CdGa4Sb4Te (R3m) / r²SCAN / direction-averaged hole mass mh (harmonic mean) 0.057 m_0
LiAg2NbSe2S2 (P2) / optB88-vdW / direction-averaged hole mass mh (harmonic mean) 0.845 m_0 / mixing energy relative to LiAg2NbSe4 and LiAg2NbS4 in the P-42m structure -3.265 meV/atom
Ti2Sn2O7 (C2/m) / AM05 / direction-averaged hole mass mh (harmonic mean) 0.300 m_0
MgPb3S4 (P3m1) / r²SCAN / direction-averaged hole mass mh (harmonic mean) 0.838 m_0
Na2AgTiF7 (Cm) / GGA-PBEsol (remark: doubtful) / direction-averaged hole mass mh (harmonic mean) 9.238 m_0
CsRbTeF6 (P3) / PBEsol+D3(BJ) (remark: doubtful) / direction-averaged hole mass mh (harmonic mean) 6.804 m_0
LiHfPtGa (F-43m) / WC / direction-averaged hole mass mh (harmonic mean) 0.632 m_0
NbRuBi (F-43m) / GGA-PBEsol / direction-averaged hole mass mh (harmonic mean) 0.654 m_0 / Voigt–Reuss–Hill shear modulus 51.18 GPa / Hill-averaged Young's modulus 139.3 GPa / C11 252.8 GPa / C12 123.7 GPa
KRbPdH2 (Cmcm) / GGA-PBEsol / direction-averaged hole mass mh (harmonic mean) 1.468 m_0 / Voigt–Reuss–Hill shear modulus 9.24 GPa / Hill-averaged Young's modulus 23.56 GPa / frequency of the highest optical mode at Γ in the computed cell 1696 cm^-1 / mixing energy relative to Rb2PdH2 and K2PdH2 in the I4/mmm structure 3.975 meV/atom / VRH Poisson's ratio 0.275
Mg4BiPN6 (Cm) / GGA-PBEsol (remark: doubtful) / direction-averaged hole mass mh (harmonic mean) 1.530 m_0
Cs2HgGeS4 (C2) / r²SCAN (remark: doubtful: two programs disagree under PBEsol) / direction-averaged hole mass mh (harmonic mean) 2.802 m_0
ordered GaP0.4As0.6 (C2) / LDA / direction-averaged hole mass mh (harmonic mean) 0.117 m_0
Na2TeO3 (P321) / TASK / direction-averaged hole mass mh (harmonic mean) 4.853 m_0
RbAuClF2 (C2/m) / r²SCAN (remark: doubtful) / direction-averaged hole mass mh (harmonic mean) 2.592 m_0
Ag4TiSe4 (I-42m) / r²SCAN / direction-averaged hole mass mh (harmonic mean) 1.230 m_0
LiLa2NbO6 (R3) / r²SCAN (remark: doubtful) / direction-averaged hole mass mh (harmonic mean) 1.534 m_0
Lu2B2O4SeS (Cm) / GGA-PBEsol (remark: doubtful) / direction-averaged hole mass mh (harmonic mean) 0.686 m_0
GaAlNSb (Cc) / mBJ (remark: doubtful) / direction-averaged hole mass mh (harmonic mean) 1.639 m_0
GaPTe2Se2 (P1) / mTASK (remark: doubtful) / direction-averaged hole mass mh (harmonic mean) 0.719 m_0
BaCdF4 (Cmc21) / r²SCAN+D3(BJ)-ATM / direction-averaged hole mass mh (harmonic mean) 1.991 m_0
Sr2CrO2Cl2 (I4/mmm) / r²SCAN+rVV10 (remark: not the ground state) / direction-averaged hole mass mh (harmonic mean) 1.769 m_0 / largest local magnetic moment (spin contribution) 3.157 μ_B
GeSnS2Se2 (Pm) / BEEF-vdW (remark: doubtful) / direction-averaged hole mass mh (harmonic mean) 0.705 m_0
RbAuS2 (Pmmm) / GGA-PBEsol / direction-averaged hole mass mh (harmonic mean) 0.764 m_0 / Voigt–Reuss–Hill shear modulus 10.69 GPa / Hill-averaged Young's modulus 28.35 GPa / VRH Poisson's ratio 0.326 / longitudinal sound speed in the polycrystalline material 2.817 km s⁻¹
KTl2TaO4 (Cm) / optB86b-vdW / direction-averaged hole mass mh (harmonic mean) 1.261 m_0
SrSnS2 (Cm) / MN15-L / direction-averaged hole mass mh (harmonic mean) 0.148 m_0
Ba2GaTaO6 (Fm-3m) / GGA-PBEsol (remark: doubtful) / direction-averaged hole mass mh (harmonic mean) 1.267 m_0
Cs2La2ZnCdS6 (Amm2) / r²SCAN+D4 (remark: doubtful) / direction-averaged hole mass mh (harmonic mean) 0.949 m_0
CuCoS2 (P21/m) / N12 / direction-averaged hole mass mh (harmonic mean) 1.396 m_0 / frequency of the highest optical mode at Γ in the computed cell 446.6 cm^-1
BaAu2SnSe4 (I222) / rSCAN / direction-averaged hole mass mh (harmonic mean) 0.545 m_0
CaGa2As2O7 (R32) / r²SCAN (remark: doubtful) / direction-averaged hole mass mh (harmonic mean) 3.145 m_0
SnHg2ZnTe4 (R3m) / GGA-PBEsol (remark: doubtful: the gap is so narrow that the bands may be inverted) / direction-averaged hole mass mh (harmonic mean) 0.378 m_0
Sr4P2ClBr (P2/m) / r²SCAN (remark: doubtful) / direction-averaged hole mass mh (harmonic mean) 0.979 m_0